Simulation summary

* cubic Y₂O₃, Ca–Si defect pair (Ca(Y)–Si(Y)), charge state 0, at the Y site coordinated by 6 O at 2.25–2.33 Å: r²SCAN (remark: such values missed their lab check, which had only other elements) initial-state Y 3d core-level binding energy shift relative to the pristine crystal for an atom 4.0 Å from the defect center -0.05 eV, initial-state Y 3d core-level binding energy shift relative to the pristine crystal for an atom 4.6 Å from the defect center -0.07 eV, initial-state Y 3d core-level binding energy shift relative to the pristine crystal for an atom 4.8 Å from the defect center -0.19 eV, initial-state Y 3d core-level binding energy shift relative to the pristine crystal for an atom 5.9 Å from the defect center 0.41 eV